DFT results

When SnSi4C [Cm] is calculated with DFT (LDA), the average DOS within approximately ±0.4 eV of the Fermi level is 0.161 states/eV per atom.
We ran DFT-PBEsol on LiCoIrSi [R-3m] (2 + 2 superlattice) and found that its average DOS within approximately ±0.4 eV of the Fermi level is 0.557 states/eV per atom, its Hill shear modulus is 124.4 GPa, its Hill-averaged Young's modulus is 313.3 GPa, its νH is 0.259, its vL (polycrystal) is 5.947 km/s and its transverse sound velocity vt of the polycrystalline aggregate is 3.390 km/s.
We ran DFT-PBEsol on EuAuAs [P63/mmc] and found that its average DOS within approximately ±0.4 eV of the Fermi level is 2.220 states/eV per atom, its electron spin polarization in an energy window around EF is 94.55 % and its maximum atom-resolved spin moment is 6.569 μB.
When Ce2O3 [P-3m1, No. 164] is calculated with PBEsol+SOC, the average DOS within approximately ±0.4 eV of the Fermi level is 1.941 states/eV per atom, the maximum atom-resolved spin moment is 0.856 μB and the largest absolute orbital contribution to an atom's magnetic moment is 0.586 μB.
We ran OFR2 on Co2Ag [I4/mmm] and found that its average DOS within approximately ±0.4 eV of the Fermi level is 0.806 states/eV per atom, its electron spin polarization in an energy window around EF is -61.88 % and its maximum atom-resolved spin moment is 1.680 μB.
When AlInB4 [Pmmm] (1 + 1 superlattice) is calculated with DFT-HSE06, the average DOS within approximately ±0.4 eV of the Fermi level is 0.138 states/eV per atom.
We ran DFT-PBEsol on BaSr3In4As2P2 [I4mm] (1 + 1 superlattice) and found that its average DOS within approximately ±0.4 eV of the Fermi level is 0.329 states/eV per atom.
When Ce2IrPtSi2 [Imm2] (1 + 1 superlattice) is calculated with HSE12s, the average DOS within approximately ±0.4 eV of the Fermi level is 0.715 states/eV per atom.
We ran DFT-PBEsol on Sr2FeRuO6 [Fm-3m, No. 225] and found that its average DOS within approximately ±0.4 eV of the Fermi level is 0.494 states/eV per atom, its electron spin polarization in an energy window around EF is 32.07 % and its maximum atom-resolved spin moment is 3.028 μB.
When ZrTiTe4 [C2/m] is calculated with OFR2, the average DOS within approximately ±0.4 eV of the Fermi level is 0.425 states/eV per atom.
When YPt2B2C [I4/mmm, No. 139] is calculated with DFT-HSE06, the average DOS within approximately ±0.4 eV of the Fermi level is 0.258 states/eV per atom.
We ran TM on Rh6CoNi [P4/mmm, No. 123] (1/1 superlattice) and found that its average DOS within approximately ±0.4 eV of the Fermi level is 1.320 states/eV per atom, its electron spin polarization in an energy window around EF is -4.37 % and its maximum atom-resolved spin moment is 1.939 μB.
When YNi2B2C [I4/mmm, No. 139] is calculated with DFT-HSE06, the average DOS within approximately ±0.4 eV of the Fermi level is 0.287 states/eV per atom.
When Y2Ni2Au [Cmmm, No. 65] is calculated with DFT-r2SCAN, the average DOS within approximately ±0.4 eV of the Fermi level is 0.712 states/eV per atom.
When Sc3BiSbTe [P2/c, No. 13] (2/2 superlattice) is calculated with DFT (LDA), the average DOS within approximately ±0.4 eV of the Fermi level is 0.457 states/eV per atom.
When Ti2CdAu [P21/m, No. 11] (2/2 superlattice) is calculated with rMS-RPBEl (remark: doubtful: the average over energy may be far from the value at the Fermi level itself, and can even change the other way), the average DOS within approximately ±0.4 eV of the Fermi level is 0.741 states/eV per atom.
When IrSn2 [Fm-3m, No. 225] is calculated with DFT-HSE06, the average DOS within approximately ±0.4 eV of the Fermi level is 0.346 states/eV per atom.
When VRu2Zn [P4/mmm, No. 123] is calculated with DFT (LDA), the average DOS within approximately ±0.4 eV of the Fermi level is 0.721 states/eV per atom.
When BaAuGa [Pnma, No. 62] is calculated with DFT-PBEsol, the average DOS within approximately ±0.4 eV of the Fermi level is 0.537 states/eV per atom.
We ran r2SCAN+rVV10 on CrMoP2 [P-3m1, No. 164] (1/1 superlattice) and found that its average DOS within approximately ±0.4 eV of the Fermi level is 0.508 states/eV per atom.
We ran WC on PdNiSi [P4/nmm, No. 129] and found that its average DOS within approximately ±0.4 eV of the Fermi level is 0.179 states/eV per atom.
We ran TM on Pt4CuAuIn2 [P4/nmm, No. 129] (2/2 superlattice) and found that its average DOS within approximately ±0.4 eV of the Fermi level is 0.311 states/eV per atom.
We ran LAK on SrMgNi2Si2 [P-3m1] and found that its average DOS within approximately ±0.4 eV of the Fermi level is 0.435 states/eV per atom.
When ordered Sc2In0.5Ga0.5S [P-3m1, No. 164] (2/2 superlattice) is calculated with DFT-HSE06, the average DOS within approximately ±0.4 eV of the Fermi level is 0.409 states/eV per atom.